Calculated properties

When Ca₂Li₂BrCl₅ (space group No. 1) is calculated with HSEsol, the calculated lowest direct bandgap is 6.584 eV.